{"compound": "Ca2PtSn3", "space_group": "Fmmm, No. 69", "method": "DFT (r2SCAN)", "CIELAB lightness L*": 76, "redness (a*)": -1, "yellowness (b*)": 7, "C* value in CIELAB color space": 7}
{"compound": "BaRhAl9", "space_group": "P63/mmc, No. 194", "method": "DFT (r2SCAN)", "CIELAB lightness L*": 84, "redness (a*)": 1, "yellowness (b*)": 0.00, "C* value in CIELAB color space": 1}
{"compound": "SrLa2SnO", "space_group": "P4/mmm, No. 123", "method": "r2SCAN+rVV10", "CIELAB lightness L*": 71, "redness (a*)": -3, "yellowness (b*)": -5, "C* value in CIELAB color space": 5}
{"compound": "Zr2Pt4Zn3", "space_group": "C2/m, No. 12", "method": "DFT (r2SCAN)", "CIELAB lightness L*": 77, "redness (a*)": 3, "yellowness (b*)": 2, "C* value in CIELAB color space": 4}
{"compound": "Ta2TeSe2", "space_group": "C2/m", "method": "r2SCAN+rVV10", "CIELAB lightness L*": 67, "redness (a*)": -2, "yellowness (b*)": 4, "C* value in CIELAB color space": 4}
{"compound": "V6RuRh", "space_group": "Cmmm, No. 65", "method": "DFT (r2SCAN)", "CIELAB lightness L*": 82, "redness (a*)": 4, "yellowness (b*)": 3, "C* value in CIELAB color space": 5}
{"compound": "Y4InN3", "space_group": "P63/mmc, No. 194", "method": "DFT (r2SCAN)", "CIELAB lightness L*": 64, "redness (a*)": 3, "yellowness (b*)": 13, "C* value in CIELAB color space": 13}
{"compound": "Mg2Ni2Ga", "space_group": "Immm, No. 71", "method": "DFT (r2SCAN)", "CIELAB lightness L*": 80, "redness (a*)": -1, "yellowness (b*)": 6, "C* value in CIELAB color space": 6}
{"compound": "AcZn2AlSi", "space_group": "Imm2", "method": "DFT (r2SCAN)", "CIELAB lightness L*": 79, "redness (a*)": 1, "yellowness (b*)": -5, "C* value in CIELAB color space": 5}
{"compound": "LaPd6Cu6", "space_group": "Immm, No. 71", "method": "DFT (r2SCAN)", "CIELAB lightness L*": 79, "redness (a*)": 2, "yellowness (b*)": 2, "C* value in CIELAB color space": 3}
{"compound": "ZrPd6Pt2", "space_group": "C2/m", "method": "DFT (r2SCAN)", "CIELAB lightness L*": 82, "redness (a*)": 2, "yellowness (b*)": 4, "C* value in CIELAB color space": 4}
{"compound": "Ti2V2Co", "space_group": "I4/mmm", "method": "DFT (r2SCAN)", "CIELAB lightness L*": 80, "redness (a*)": 2, "yellowness (b*)": 5, "C* value in CIELAB color space": 5}
{"compound": "Zr4MoPd3", "space_group": "P4/mmm, No. 123", "method": "DFT (r2SCAN)", "CIELAB lightness L*": 78, "redness (a*)": 3, "yellowness (b*)": 12, "C* value in CIELAB color space": 12}
{"compound": "YTe (yttrium monotelluride)", "space_group": "P-6m2, No. 187", "method": "r2SCAN+rVV10", "CIELAB lightness L*": 63, "redness (a*)": 1, "yellowness (b*)": -3, "C* value in CIELAB color space": 3}
{"compound": "Sc2Co2Si2C", "space_group": "C2/m, No. 12", "method": "DFT (r2SCAN)", "CIELAB lightness L*": 73, "redness (a*)": 1, "yellowness (b*)": -1, "C* value in CIELAB color space": 1}
{"compound": "Mg2Pd3In", "space_group": "P-3m1, No. 164", "method": "DFT (r2SCAN)", "CIELAB lightness L*": 81, "redness (a*)": 4, "yellowness (b*)": 20, "C* value in CIELAB color space": 20}
{"compound": "Y5Zn2Sn", "space_group": "I4/mcm, No. 140", "method": "DFT (r2SCAN)", "CIELAB lightness L*": 70, "redness (a*)": 8, "yellowness (b*)": 2, "C* value in CIELAB color space": 8}
{"compound": "Y2CrAuC", "space_group": "P4/mmm, No. 123", "method": "DFT (r2SCAN)", "CIELAB lightness L*": 71, "redness (a*)": 5, "yellowness (b*)": 0.00, "C* value in CIELAB color space": 5}
{"compound": "SrScPt2Zn", "space_group": "I-4m2, No. 119", "method": "DFT (r2SCAN)", "CIELAB lightness L*": 70, "redness (a*)": 3, "yellowness (b*)": 0.00, "C* value in CIELAB color space": 3}
{"compound": "NiAl2Si", "space_group": "P-3m1, No. 164", "method": "DFT (r2SCAN)", "CIELAB lightness L*": 77, "redness (a*)": 1, "yellowness (b*)": 2, "C* value in CIELAB color space": 2}
{"compound": "MgPd6Te2", "space_group": "P-62m, No. 189", "method": "DFT (r2SCAN)", "CIELAB lightness L*": 80, "redness (a*)": -3, "yellowness (b*)": 5, "C* value in CIELAB color space": 6}
{"compound": "Mg2VRh3", "space_group": "P4/mmm, No. 123", "method": "DFT (r2SCAN)", "CIELAB lightness L*": 80, "redness (a*)": 2, "yellowness (b*)": 2, "C* value in CIELAB color space": 3}
{"compound": "SrCuZn2", "space_group": "R3m, No. 160", "method": "DFT (r2SCAN)", "CIELAB lightness L*": 84, "redness (a*)": -4, "yellowness (b*)": 6, "C* value in CIELAB color space": 8}
{"compound": "VW4Al", "space_group": "C2/m, No. 12", "method": "DFT (r2SCAN)", "CIELAB lightness L*": 79, "redness (a*)": 0.00, "yellowness (b*)": 1, "C* value in CIELAB color space": 1}